According to r²SCAN+U, monoclinic TlAgPuBr$_5$ in C2/c, monoclinic has a saturation magnetic polarisation J$_s$ of 0.20 T.

According to r2SCAN, tetragonal LaFe$_2$Ga$_2$C in P4/mmm, tetragonal has an average interband dielectric loss factor ε″ over the 800–2500 nm band of 32.

According to r²SCAN+rVV10, rhombohedral Cs$_4$K$_3$BaCl$_8$ in R$\bar{3}$m, rhombohedral has a R at λ = 450 nm of 4 %, a R at λ = 550 nm of 3 %, a R at λ = 633 nm of 2 % and a R at λ = 650 nm of 2 %.

At the r2SCAN level, orthorhombic BaMgAg$_2$Zn in Imm2, orthorhombic shows an absolute value of the nuclear quadrupole coupling constant of magnesium of 2.79 MHz, a highest-frequency Mg NQR line of 0.826 MHz, a principal component of the electric field gradient at the zinc site of -2.50 ×10²¹ V/m², a η$_Q$(Zn) of 0.22, an absolute value of the nuclear quadrupole coupling constant of zinc of 7.38 MHz and a highest-frequency Zn NQR line of 2.19 MHz.

According to r²SCAN+rVV10, triclinic C$_{10}$H$_{18}$BF$_3$NO$_3$PS in P$\bar{1}$, triclinic has a distance to the convex hull of 293 meV atom⁻¹, an E$_{coh}$ of 4.38 eV/atom and a theoretical density of 1.53 g cm⁻³.

According to r2SCAN, YHf2Fe9 in R-3m has a C$_{11}$ of 262 GPa, a C$_{12}$ of 79.5 GPa, a C$_{13}$ of 91.3 GPa, a C$_{33}$ of 278 GPa, a C$_{44}$ of 76.8 GPa and a C$_{14}$ of 9.4 GPa.

At the r2SCAN level, cubic NiSnS in P2$_1$3, cubic shows a DOS at E$_F$ of 0.10 per eV per atom.

According to r2SCAN, TiV2Mo6 in C2/m has a bare intraband plasma frequency ħω_p of 5.51 eV, a minimum Drude plasma frequency over polarization directions of 5.13 eV, a lowest-energy plasmon of 11.02 eV, a Q$_{LSP}$ (−ε′/ε″) at 633 nm of 0.07, a solar energy absorption of an opaque layer of 33 % and a VLT (10 nm film) of 14 %.